Calculated properties

Sn3GeTe4 (Cm) by r²SCAN+rVV10 → volume 30.8 Å³/atom
LiInSnP$_{2}$S (Pca2$_{1}$, #29), gap: HSE06, wavelength: 589, thickness: 500 by DFT-r2SCAN → computed Kane energy of the transition across the least direct gap 2.59 eV
ScSiBi4 (P-1) by r²SCAN+rVV10 → formation energy -0.23 eV/atom
MnVO$_{3}$ (Pnma, #62) by r²SCAN+U → largest atomic moment 4.10 μB, magnetisation 0.00 T, lead of parallel spins over the best other order -10 meV per magnetic atom
TiRuS$_{3}$ (R$\bar{3}$, #148) by r²SCAN+rVV10 → formation energy -1.14 eV/atom
Ta3WBe5B3 (P-6m2) by DFT-r2SCAN → magnetic moment 0.00 μB/atom
tellurite (tellurium(IV) oxide), (610) surface by r²SCAN+rVV10 → surface energy 0.34 J/m2
ScRuSn$_{2}$ (Pbam, #55) by DFT-r2SCAN → volume 19.9 Å³/atom